Computed values

[r2SCAN] tetragonal indium aluminum phosphide InAlP2 [I-42d]: density = 3.69 g/cm³, energy above competing phases = 0 meV/atom, cohesive energy = 3.75 eV/atom
[r2SCAN+rVV10] rucklidgeite (PbBi2Te4) [R-3m]: density = 7.78 g/cm³, energy above competing phases = -2 meV/atom, cohesive energy = 2.94 eV/atom; vs observed: density = 7.92 g/cm³ (trigonal)
[PBE] tetragonal intermetallic CrPt [P4/mmm], spin-unpolarized: density = 15.07 g/cm³, cohesive energy = 4.94 eV/atom, states at Fermi level = 1.47 per eV per atom
[vdW-DF-cx] Tl2S [P-3m1]: density = 8.24 g/cm³, energy above competing phases = 15 meV/atom, states at Fermi level = 0.08 per eV per atom; vs observed: Tl2S (carlinite, R-3): density = 8.39 g/cm³ (single crystal)
[r2SCAN+rVV10] triclinic Ca1 Cd1 H4 O8 Si2 [P1]: density = 3.72 g/cm³, energy above competing phases = 20 meV/atom, cohesive energy = 5.01 eV/atom
[r2SCAN+rVV10] ilmenite-type NiMnO3: density = 5.83 g/cm³, energy above competing phases = -59 meV/atom, cohesive energy = 5.19 eV/atom
[r2SCAN] monoclinic manganese chromium oxide Mn3Cr2O8 [C2/m]: density = 4.87 g/cm³, cohesive energy = 5.16 eV/atom, states at Fermi level = 0.345 per eV per atom
[r2SCAN] orthorhombic intermetallic MgBeAl2 [Cmcm]: density = 2.33 g/cm³, cohesive energy = 3.14 eV/atom, states at Fermi level = 0.28 per eV per atom
[r2SCAN] monoclinic Ba(OH)2·3H2O [Pm]: density = 2.73 g/cm³, energy above competing phases = 37 meV/atom, cohesive energy = 3.84 eV/atom
[PBEsol] rhombohedral cesium gold selenide Cs3AuSe2 [R-3c]: density = 4.89 g/cm³
[r2SCAN+rVV10] tetragonal scandium antimonide Sc2Sb [P4/nmm]: density = 5.09 g/cm³, energy above competing phases = -31 meV/atom, cohesive energy = 4.66 eV/atom, states at Fermi level = 0.62 per eV per atom
[r2SCAN+U] tetragonal potassium cobalt palladium fluoride K2CoPdF6 [P4/mmm]: density = 4.09 g/cm³
[r2SCAN+rVV10] RaCa2Bi2 [Pnma]: density = 6.57 g/cm³, energy above competing phases = 91 meV/atom, cohesive energy = 3.24 eV/atom
[r2SCAN] half-Heusler LiMgP [F-43m]: density = 1.93 g/cm³, cohesive energy = 3.13 eV/atom
[r2SCAN] tetragonal Br2 Cl1 Rb1 [P4/mmm]: density = 2.70 g/cm³, energy above competing phases = 39 meV/atom, cohesive energy = 2.28 eV/atom
[r2SCAN] tetragonal potassium indium aluminum selenide K2InAlSe4 [I-4]: density = 3.63 g/cm³, energy above competing phases = 42 meV/atom, cohesive energy = 3.42 eV/atom